Simulation summary

Within SCAN, monoclinic Ta2LuYO8 (No. 3) is found to have an effective mass of electrons of 1.83 m₀.
As measured, unstrained SiC (alpha, wurtzite, P63mc) has an electron mass of 0.6 m_e (300 K). 14H-silicon carbide (No. 156) (-1.2% biaxial strain in the (0001) plane) was studied in GLLB-SC, where its effective mass of electrons equals 0.51 m₀.